* MnFe5CoGe (Pm): r2SCAN Fe–neighbour distance averaged over the 8 closest atoms 2.491 Å, Mn–neighbour distance averaged over the 8 closest atoms 2.523 Å
* HfZrTaS6, sulfur-site bromine (next to 1 Hf and 2 Zr) in a sheet, 1 in 18: LDA (remark: doubtful: it includes the strain energy of another functional's geometry) ΔE_sub -0.25 eV
* Al2C (P6_3/mmc), aluminum-site lead, 1 in 36: HSE06 ΔE_sub 3.29 eV
* Cu2ZnIn2Se2S3 (Cm): HSE06 theoretical E_gap 0.83 eV
* Y6C3Se2 (C2/m), neutral B interstitial, 33-atom cell: r2SCAN displacement d_max of the most displaced host atom 0.710 Å
* U2Co2Sn (100) (P4/mbm), 10.8 Å film: PET-OMat-S (machine-learned potential) surface energy 1.41 J/m2
* InGa3As2Sb2 (C2), indium-site aluminum, 1 in 4: GW (G0W0 from r²SCAN) theoretical maximum gap around the Fermi energy 0.920 eV, theoretical HOMO-LUMO gap 0.920 eV
* Ag4ZnIn2 (100) (C2/m), 11.9 Å film: SG4 E_vac − E_F 3.87 eV
* SrMg6Zn4 (P-6m2), neutral magnesium vacancy (11-fold site), 33-atom cell: r2SCAN electronic DOS in a window of about ±0.4 eV centered on the Fermi energy 0.387 states/eV per atom
* HfSn2GeO8 (Immm): PBEsol volume per atom 11.6 Å³/atom
* B2 cobalt aluminide, cobalt-site tantalum, 1 in 16: PBEsol ΔE_sub 3.10 eV
* ZrW4Mo5 (P4/mmm): r2SCAN volume per atom 16.3 Å³/atom
* MgRhPdZn (F-43m): PBEsol electronic DOS in a window of about ±0.4 eV centered on the Fermi energy 0.308 states/eV per atom
* nickel germanide, (10-10) film, about 10 Å thick, with Ru for the outermost Ni: PBEsol mean nearest-neighbor separation 2.412 Å, vertical height h between the lowest and highest atoms 8.731 Å, d_NN between a substituted site and the rest of the film 2.382 Å
* HfSeTe (100) (F-43m), 9.7 Å film: LDA (remark: doubtful: it includes the strain energy of another functional's geometry) surface energy 0.83 J/m2
* SrNi4Sn2 (101) (I4/mcm), 8.2 Å film: r2SCAN E_vac − E_F 3.66 eV
* Pb4SnS4Se (Imm2): r2SCAN volume per atom 26.8 Å³/atom
* Sc2HfO5 (Cmcm): SevenNet-l3i5+D3(BJ) (machine-learned potential) E_f -3.61 eV atom⁻¹
* Mo3Rh5 (Amm2), neutral molybdenum vacancy (site 2 of 3), 32-atom cell: HSE06 electronic DOS in a window of about ±0.4 eV centered on the Fermi energy 0.549 states/eV per atom
* WSTe (Pm), sheet, 2 layers: WC theoretical direct gap E_g,dir 1.203 eV
* PtZnIn, (110) film, about 11 Å thick: HISS E_vac − E_F 4.37 eV
* HfPdSi (010) (P2_1/m), 5.8 Å film: rev-vdW-DF2 theoretical E_gap 0.00 eV
* silicon monotelluride (R-3m), silicon-site nickel, 1 in 14: HSE06 (remark: doubtful: it includes the strain energy of another functional's geometry) ΔE_sub 0.09 eV
* Hf4O (Pm-3m), hafnium-site titanium (14-fold site), 1 in 32: r2SCAN ΔE_sub 0.08 eV
* CoPt4 (C2/m), platinum-site silver, 1 in 24: r2SCAN lattice parameter a 8.692 Å, lattice parameter b 3.901 Å, lattice parameter c 6.140 Å, mean dopant–neighbour distance over the 12 closest atoms 2.777 Å, ΔV_atom/V_atom 0.350 %
* La3Al2O7 (I4/mmm), aluminum-site lead, 1 in 8: r2SCAN electronic DOS in a window of about ±0.4 eV centered on the Fermi energy 0.093 states/eV per atom
* YPt2B (P3_212), platinum-site aluminum, 1 in 18: SOGGA11 theoretical HOMO-LUMO gap 0.000 eV
* Mg3La4 (Cmmm), magnesium-site aluminum, 1 in 12: mBEEF electronic DOS in a window of about ±0.4 eV centered on the Fermi energy 1.305 states/eV per atom
* LaCr4Al8 (C2/m): PBEsol electronic DOS in a window of about ±0.4 eV centered on the Fermi energy 0.788 states/eV per atom, spin polarization around the Fermi energy -6.23 %, maximum spin magnetic moment on a single atom 0.602 μ_B
* MgHfBi (Fmmm): r2SCAN lattice parameter c 15.02 Å, density 9.466 g/cm3, mean nearest-neighbor separation 3.030 Å, Mg–neighbour distance averaged over the 9 closest atoms 3.121 Å
* Pb8S6SeTe (P2/m): r2SCAN lattice parameter a 7.431 Å, lattice parameter b 4.293 Å, lattice parameter c 14.23 Å
* Ta6NbN7 (Amm2), neutral nitrogen vacancy (site 4 of 4), 28-atom cell, from the pure elements: r2SCAN energy of formation 5.13 eV